Computed values

Sn₂SO, nanosheet / r2SCAN+rVV10 / calculated band gap: 1.78 eV
(001) ordered Ge₀.₅Si₀.₅O₂ surface [P2₁], 7.0-Å-thick slab / PET-OMAD-S (machine-learned potential) / surface energy: 1.55 J/m2
(110) MnAuZn₂ surface [P4/mmm], 7.8-Å-thick slab / DFT (PBEsol) / mean distance to the nearest neighbour: 2.628 Å / distance between the film's outermost nuclei: 6.144 Å / shortest distance between two atoms: 2.549 Å
MoSSe [P3̄m1], nanosheet, 2 monolayers / HSE03 / electron affinity: 4.50 eV
(112̄0) Ga₂NP surface [R3m], 3.5-Å-thick slab / DFT (PBEsol) / ionization energy: 5.74 eV
W [Im-3m], (311) surface, 5.8 Å film / PET-OMAD-S (machine-learned potential) / surface energy: 3.92 J/m2; vs observed: W (Im-3m): mean surface energy = 2.8 J/m² (crystal-vapor)
Na₃Au [Fm3̄m] / DFT (PBEsol) (remark: doubtful: the cell and its end members may not have kept one structure) / energy of mixing from Au and Na in the Im-3m structure: -140.4 meV/atom
PbSn4Se5 [I4/mmm], (100) surface, 8.5 Å film / DFT (PBEsol) / electron affinity: 3.87 eV